DFT results

| Crystal | System | Theory | Remark | Result |
|---|---|---|---|---|
| clean monoclinic HfO$_2$(001) surface | C atom (in C4H10Al; bonded to 2 H, C and Al) of reacted AlEt3 (split into C4H10Al (on Hf and O) and C2H5 (on Hf)), coverage 0.95 × 10¹⁴ cm⁻² | r2SCAN+rVV10 | the surface is metastable, as it has a lower form; other products may be lower | d$_{min}$(C–H) 1.09 Å; maximum bond distance r$_{max}$(C–H) 1.10 Å; bonded C–C distance 1.54 Å; bonded C–Al distance 1.96 Å; z − z(top heavy atom of the adsorbate-free surface) 2.9 Å |
| OH- and H-passivated Si(100)-2×1 (one of each per dimer, OH lining one side of the row and H the other) | C atom (in a molecule with no bond to the surface; bonded to 3 H and N; one of 3 alike) of intact adsorbed NMe3, coverage 0.85 × 10¹⁴ cm⁻² | r2SCAN+rVV10 | the surface is metastable, as it has a lower form | d$_{min}$(C–H) 1.09 Å; maximum bond distance r$_{max}$(C–H) 1.10 Å; bonded C–N distance 1.46 Å; z − z(top heavy atom of the adsorbate-free surface) 2.6 Å |